Computed values

Formula; Space group; Case; Method; Result
Ni3Sn-type La3Al(0001) slab; -; 5.4 Å film; DFT-PBEsol; DOS near E_F (about ±0.2 eV) 1.276 states/eV per atom
Co7Pt6; #166; -; DFT (r2SCAN); "DOS near E_F (about ±0.4 eV) 0.823 states/eV per atom; spin polarization ratio near the Fermi energy -67.21 %; largest single-site spin moment (m_max) 2.139 μ_B"